At the r2SCAN level, rhombohedral LiTaO3 (lithium metatantalate) (space group R3c, no. 161) (LiNbO3-type crystal, 1D strain normal to (11-20), transverse cell dimensions held constant) shows a volume strain ε_V in tension at ε = 1.2% of 1.2 %, a volume strain ε_V in tension at ε = 3% of 3.0 %, a volume strain ε_V in tension at ε = 6% of 6.0 %, a volume strain ε_V in tension at ε = 7.5% of 7.5 %, a volume strain ε_V in tension at ε = 8.1% of 8.1 % and a volume strain ε_V in tension at ε = 9% of 9.0 %. According to LAK on r²SCAN geometries, an O atom (bonded to 4 In; to 3 In without the defect; 2.41 Å from the defect) at interstitial H (charge -1; as H on metal; nearest metals In at 1.9 Å, In at 2.2 Å, In at 2.6 Å, In at 3.2 Å and In at 3.3 Å) in amorphous mixed oxide of indium, gallium and zinc in the atomic proportions 10:1:1 (remark: such values missed their lab check; a learned potential made the glass; usually not the lowest form at this charge) has a C_Q(¹⁷O) of 2.15 MHz.